Calculated properties

RhPtBi4 (space group P21/c, no. 14)
functional: r2SCAN+rVV10
bulk resistivity times mean free path along the axis where the product is largest: 21.0 ×10⁻¹⁶ Ω m²

MgAgAl (space group Imma, no. 74)
functional: DFT-r2SCAN
bulk resistivity times mean free path along the axis where the product is largest: 18.6 ×10⁻¹⁶ Ω m²

ScCu2Ge2 (space group P4/nmm)
functional: DFT-r2SCAN
bulk resistivity times mean free path along the axis where the product is largest: 46.8 ×10⁻¹⁶ Ω m²

SrCa2Cu2Si2 (space group R-3m, no. 166)
functional: DFT-r2SCAN
bulk resistivity times mean free path along the axis where the product is largest: 74.4 ×10⁻¹⁶ Ω m²
spin polarization P of the electric current: 27 %